Computed values

* reaction Al(CH3)(Cp)* → Al(Cp)* + CH3* on Al-terminated NiAl(100): harmonic transition-state theory on RPBE//rev-vdW-DF2 (remark: an adsorbate's ring lies on the surface, and has nearly left its metal; the saddle is mainly another motion than the bond's breaking) log₁₀ of the forward rate constant k_f (s⁻¹) at 200 °C 3.1, log₁₀ of the forward rate constant k_f (s⁻¹) at 300 °C 4.6, log₁₀ of the forward rate constant k_f (s⁻¹) at 400 °C 5.7, log10 of the reverse rate constant in s⁻¹ at 300 °C, per site at unit coverages 2.8
* HfO4Zr (space group Pc), Sc-on-Hf substitution paired with a Sc-on-Hf substitution (ScHf–ScHf), polar orthorhombic phase, Hf and Zr in alternate (001) planes, charge -1, spin 1/2, about C1 symmetry, nucleus: Zr with 7 O at 2.04 to 2.25 Å, 2.25 Å from the atom with the most spin: DD-PBE0 on HSE06 geometries (remark: this charge is never the stable one; the isotropic part lacks core polarization) Zr-91 spin-dipolar hyperfine constant A_dip (A∥ = A_iso + 2A_dip) 0.28 MHz
* an O vacancy near the interface of amorphous La2O3 on amorphous HfO2, 5.2 Å into the amorphous HfO2 from interface 2, at a site bonded to 3 Hf: HISS (remark: one site in one model; shallow levels aren't counted; includes a wider rearrangement of the stack; a lower structure may be missing) energetically favored charge state with the Fermi level at the top of the valence band of amorphous La2O3 2 e, stable charge state at the CBM of amorphous La2O3 -2 e
* bare Ir(111), band of the C-H stretch of CH bonded to two C and Ir (the lower in wavenumber of 2 such; one mode per cell) at the reacting site before the step C5H5* + H* → CpH (earlier: CpH dissociates at a bond to H), 1.0 nm² cell: r2SCAN+rVV10 (remark: not checked against measurements) IR intensity per cell from the dynamic dipole normal to the surface 0.7 km/mol
* a-InGaZnO (In:Ga:Zn = 2:1:3), O atom (bonded to 1 In, 1 Ga and 2 Zn; 2.91 Å from the defect) at an O vacancy (charge 0; the missing O was bonded to 3 In and 1 Zn; nearest metals In at 1.9 Å, Zn at 2.3 Å, In at 2.4 Å, In at 2.5 Å and Zn at 2.8 Å): HSE06 on r2SCAN geometries (remark: such values missed their lab check; a learned potential made the glass; it may ionize in a larger cell) ¹⁷O quadrupole coupling constant (C_Q) -2.45 MHz
* SiO2(101) (α-cristobalite, 4.9 single silanols/nm²), band of the O-H stretch of weakly hydrogen-bonded OH bonded to Si (the higher in wavenumber of 2 such; 2 modes per cell) at the reacting site before the step O-H* + Si(nPr)Cl3 → O-SiCl3* + C3H8, 1.6 nm² cell: rev-vdW-DF2 (remark: not checked against measurements) IR intensity per cell from the dynamic dipole normal to the surface 6.0 km/mol
* interstitial H in amorphous Sn-Zn oxide (Sn:Zn = 1:1), 155-atom sample no. 6, Fermi level at the conduction band minimum, against ½H2: DD-PBE0 (remark: a learned potential made the glass; the activation energy is too high, to judge by measurements on In-Ga-Zn oxides) E_f + E_m (lowest formation energy, long-range migration barrier), q = +1 0.36 eV
* hydroxylated (0001) surface of wurtzite ZnO with 5.6 bridging OH groups per nm², surface Zn atom (bonded to 3 O, and to F of the adsorbate; 1.4 Å below the adsorbate-free surface's top heavy atom) beside intact adsorbed MoF6, coverage 0.92 per nm²: PBEsol ΔSCF on r2SCAN+rVV10 geometries (remark: its lab check passed, but had no case like this; the slab has an unscreened polarization field; partly dissociated, with a bond stretched by over 18%; the slab's own field lowers the top's lines by roughly 0.2 eV against the substrate's; a bond of the surface opens) Zn 2p3/2 chemical shift referenced to the substrate's own Zn 2p3/2 line -0.14 eV
* Cl-transfer step from adsorbed SiCl4 to the Mo(111) surface, SiCl4* → SiCl3* + Cl*: RPBE//rev-vdW-DF2 (remark: it probably has a faster way to split; no saddle, as the path falls straight to the products; a reactant or product has no intact minimum; further bonds break past the saddle) barrier along the proposed path, relative to the gas-phase reactant 0.00 eV
* 5 Ti(CH3CH(CH3)O)4(g) + 9 SiH2Cl2(g) → Ti5Si3(s) + 6 SiHCl3(g) + 20 CH3C(CH3)O(g) + 16 H2(g): rev-vdW-DF2 (remark: this method missed its lab check, putting depositions too far uphill) ZPE-uncorrected reaction energy (electronic energies only) 29.12 eV, Gibbs free energy of reaction at 200 °C and 1 bar partial pressure of each gas 5.60 eV, Gibbs free energy of reaction at 300 °C and 1 bar partial pressure of each gas 1.47 eV, Gibbs free energy of reaction at 400 °C and 1 bar partial pressure of each gas -2.66 eV
* β-ZrF4(100) with one added ZrF4 unit, reaction Zr(tfac)* + 3 F* → ZrF3(tfac)(g) (tfac = trifluoroacetylacetonate) at the added Zr atom (originally bonded to 6 F), 1.54 nm² cell: rev-vdW-DF2//r2SCAN+rVV10 (remark: not checked against measurements) desorption energy (E_des) of the etch product 1.87 eV
* the reactant complex of the gas-phase ligand exchange IrCl3 + SiH2I2 → IrCl2I + SiH2ClI, triplet: r2SCAN-D4//ωB97X-D3(BJ) (remark: not checked against measurements; strong spin-orbit coupling is left out) 298 K enthalpy referenced to the isolated reactants -127.4 kJ/mol
* O-site F dopant in a-InGaZnO4: DD-PBE0 (remark: a learned potential made the glass; not checked against measurements; a lower hop is often missed; one hop doesn't show how mobile it is; the sites that gave a value needn't be typical) site-to-site σ of the lowest single-hop barrier, F moving in charge state +1 0.51 eV
* amorphous oxide of In and Zn in the atomic ratio 2:1, O atom (bonded to 3 In and 1 Zn; 2.96 Å from the defect) at interstitial H (charge -1; as H on metal; nearest metals Zn at 1.8 Å, In at 1.9 Å, Zn at 2.3 Å, Zn at 2.9 Å and In at 3.5 Å): LAK on r2SCAN geometries (remark: such values missed their lab check; a learned potential made the glass; usually not the lowest form at this charge) ¹⁷O quadrupole coupling constant (C_Q) 2.87 MHz
* amorphous Al2O3 on amorphous SiO2, O atom (bonded to 1 Si at 1.60 Å and 1 Al at 1.76 Å with an angle of 131°; 5.1 Å from the defect's centre; 0.5 Å into the amorphous Al2O3 from the interface) at an O vacancy (charge 0; 2.6 Å into the amorphous Al2O3 from the interface) in a stack: r2SCAN ΔSCF on HSE06 geometries (remark: atoms' shifts narrowly missed their lab check; one small model of the interface) O 1s binding energy shift relative to the average inside the defect-free amorphous Al2O3 -0.51 eV
* reaction WF6(g) + 3 chd(g) → W(s) + 3 C6H6(g) + 6 HF(g), chd: 1,3-cyclohexadiene: CCSD(T) with measured sublimation enthalpies enthalpy of reaction at 298 K 1.09 eV
* monoclinic HfO2, interstitial H atom paired with a Ti-on-Hf substitution (H_i–Ti_Hf), net spin 0 μB at charge -1 and 1 μB at charge -2, in a metastable form at charge -1: HSE06 (remark: one charge is never the lowest (negative U); the pair isn't bound at some charges; such energies were too low in their lab check) vertical transition energy for radiative electron capture, initial charge state -1 0.71 eV, vertical photoionization energy for electron emission from charge state -2 2.84 eV
* abstraction saddle point of the gas-phase reaction TiF4 + GeH3 → TiF3 + GeH3F, doublet path: ωB97X-D3(BJ) magnitude of the imaginary wavenumber 218 1/cm, r(Ti–Ge) for the extra bond linking the two reactants 2.74 Å, bond order (Mayer) of the additional Ti···Ge bonding interaction between the reactants 0.52, sum of Hirshfeld atomic charges Σq over the fragment from reactant 1 -0.29 e, α minus β electron population on the first reactant's atoms 0.60
* intergranular diffusion of Ta along the Σ5 (001) twist grain boundary of fcc Rh: r²SCAN (remark: this method missed its lab check) activation energy for diffusion along [310] (including any defect formation energy) 1.97 eV, activation energy for diffusion along [-130] (including any defect formation energy) 1.97 eV
* a-InGaZnO (In:Ga:Zn = 5:1:6), In atom (bonded to 5 O; 2.68 Å from the defect) at two interstitial H from a split H2 (charge 0; as one H on metal and a hydroxyl; the metals nearest to either H are Zn at 1.7 Å, Zn at 1.8 Å, In at 2.7 Å, Zn at 2.7 Å and Zn at 2.7 Å): LAK on r2SCAN geometries (remark: such values missed their lab check, which had only other elements; a learned potential made the glass) C_Q(¹¹⁵In) -185 MHz
* an As vacancy near the interface of HfO2 on GaAs(110), 0.9 Å into the GaAs from interface 1, the upper (110) face of GaAs against HfO2, at a site bonded to 3 Ga + 1 Hf: HSE06 (remark: one site in one model; a metastable level; includes a wider rearrangement of the stack; not converged with the cell's size; this method missed its lab check; includes rebonding) ε_vert(0→-1) − E_VBM(GaAs) 1.33 eV, E_rel (q: 0 → -1, after the vertical transition) 0.81 eV, ε_vert(-1→0) − E_VBM(GaAs) -0.33 eV, E_rel (q: -1 → 0, after the vertical transition) 0.84 eV, ΔQ = (Σ m_i ΔR_i²)^½ between charge states 0 and -1 17.1 amu^½ Å
* a-InGaZnO (In:Ga:Zn = 3:1:1), O atom (bonded to 2 In and 2 Ga; 3.02 Å from the defect) at an O vacancy with one H 4.0 Å away (charge -1; as H on metal; the missing O was bonded to 2 In and 2 Zn; the metals nearest to the vacant site are Ga at 1.6 Å, In at 1.6 Å, Zn at 2.1 Å, Ga at 3.2 Å and Zn at 3.4 Å): HSE06 on r2SCAN geometries (remark: such values missed their lab check; a learned potential made the glass; it may ionize in a larger cell; metals trap two of the electrons, and in HSE06 such forms are almost never as stable as charge +1) ¹⁷O quadrupole coupling constant (C_Q) 3.61 MHz
* H at an interstitial site in amorphous In-Si oxide (In:Si = 5:1 at. ratio), mean over samples, Fermi level at the conduction band minimum, against ½H2: HSE06 (remark: a learned potential made the glass; not checked against measurements) formation energy of the most favorable site in the +1 charge state -1.34 eV, ΔE_f(q = -1) at the lowest-energy site, with q = -1 limited to the hydride 0.68 eV
* Pmc21 MgZnO2 doped with 2.6×10^21 cm^-3 Nb on Zn sites (12.5% substitution), ordered alloy, periodic array of neutral dopants, at the undoped r2SCAN lattice, site symmetry m, no spin-orbit coupling: LAK on r2SCAN geometries (remark: not checked against measurements; the host is distorted throughout the cell; another form is close in energy, and other methods may prefer it) ΔE_VBM (doped − undoped, lowest sublevel, maj. spin) -0.491 eV, spectral weight of the lowest level of the split valence band edge (majority spin) 17 %, ΔE_VBM (doped − undoped, 2nd-lowest sublevel, maj. spin) -0.105 eV, majority-spin spectral weight of the second-lowest level of the split valence band edge 48 %
* clean GaAs(110) surface under +3.0% in-plane strain, reaction PH3(g) → PH2* + H* (dissociative adsorption; PH2 goes to the Ga atom and H to the As atom) at two bonded surface atoms (bare Ga and bare As), 1.44 nm² cell: transition-state theory on HSE06-D3(BJ)//r2SCAN+rVV10 (remark: r2SCAN+rVV10 missed its lab check on barriers) log10(rate/s⁻¹) per free site from the gas at 1 Torr, 400 °C -0.5, log10(rate/s⁻¹) per free site from the gas at 1 Torr, 550 °C 0.1, log10(rate/s⁻¹) per free site from the gas at 1 Torr, 700 °C 0.5, log10 of the surface reaction rate constant in s⁻¹, starting from the adsorbed state, at 400 °C 3.0, log10 of the surface reaction rate constant in s⁻¹, starting from the adsorbed state, at 550 °C 4.7, log10 of the surface reaction rate constant in s⁻¹, starting from the adsorbed state, at 700 °C 5.9
* 4H-CSi (space group P6_3mc), Si antisite on the C site paired with a B-on-C substitution (SiC–BC), 4H polytype, charge 0, spin 1/2, on the quasi-cubic site of C and the quasi-cubic site of C, about C1 symmetry, nucleus: Si with 2 C at 1.85 Å, 1 B at 1.92 Å and 1 Si at 2.19 Å, 1.92 Å from the atom with the most spin: HSE06 (remark: the isotropic part lacks core polarization) weakest principal silicon-29 hyperfine coupling 18.8 MHz, median-magnitude eigenvalue of A(²⁹Si) 20.4 MHz, largest-magnitude principal component of A(²⁹Si) -49.6 MHz
* initially bare InP(110), after adsorbing 12.2 Cl per nm², reaction 1/2 Cl2(g) → Cl(surface), 1.47 nm² cell: rev-vdW-DF2//r2SCAN+rVV10 (remark: r2SCAN+rVV10 missed its lab check on metals; a rebuilt layer, which a real surface needn't reach) average reaction energy from 10.9 per nm² to this coverage -1.36 eV
* amorphous oxide of In and Ga in the atomic ratio 3:1, O atom (bonded to 2 In and 1 Ga; 3.01 Å from the defect) at an O vacancy with one H 2.6 Å away (charge -1; as H on metal; the missing O was bonded to 3 In; the metals nearest to the vacant site are In at 1.6 Å, In at 2.2 Å, In at 2.5 Å, In at 2.8 Å and Ga at 3.0 Å): r²SCAN (remark: not checked against measurements; a learned potential made the glass; it may ionize in a larger cell; metals trap two of the electrons, and in HSE06 such forms are almost never as stable as charge +1; without the cell's charged background, about 0.2 eV higher per unit of positive charge; with the core hole its sign may differ) O 1s XPS binding energy shift (initial-state approximation) referenced to the mean of all O sites in the defect-free film 0.30 eV, initial-state contribution to the O 1s binding energy shift, referenced to the same atom with no defect present 0.20 eV
* the gas-phase dissociation PdF(acac) → PdF + acac, acac: acetylacetonato: ωB97M-V//ωB97X-D3(BJ) (remark: not checked against measurements) bond dissociation energy (BDE) at 0 K 2.56 eV
* GaAlAs2 (P-4m2) with O on 6.25% of the As sites (1.4×10²¹ cm⁻³), ordered alloy, periodic array of neutral dopants, at the undoped r2SCAN lattice, site symmetry mm2, no spin-orbit coupling: HSE06 on r2SCAN geometries (remark: not checked against measurements; another form is close in energy, and other methods may prefer it; the conduction band edge is ill-defined) shift on doping of the fourth-lowest level into which the conduction band edge splits (majority spin) 0.548 eV, spectral weight of the fourth-lowest level into which the conduction band edge splits (majority spin) 22 %
* single C atom inserted into amorphous Ti42C17N41, mean over cells, no tunneling: PBEsol + harmonic transition-state theory on rescaled r2SCAN geometries and vibrations (remark: not checked against measurements; the glass itself settled at a site, which makes this unsure; a most stable site has a host atom moved to another place, and a lower one may have been missed; an unconverged hop may be higher; the glass itself settled at a saddle, which makes this unsure; one hop may have a higher saddle; exchange with the host's own atoms wasn't searched, and may be easier; for H in metallic glasses such barriers are mostly above the measured ones; a learned potential made the glass; may be off by several orders of magnitude) log₁₀ D (D in m²/s) at 25 °C -55.4, log₁₀ D (D in m²/s) at 100 °C -45.6, log₁₀ D (D in m²/s) at 400 °C -28.3
* NV2 (space group P-31m), Pd diffusion via vacancies, on V's site, paired with a vacancy of V: r²SCAN net Bader charge of the Pd atom in the transition state -0.45 e, Pd magnetic moment at the saddle point 0.01 μB, relaxation volume ΔV_rel at the transition state 4.1 Å³, minimum Pd-N distance at the transition state 2.03 Å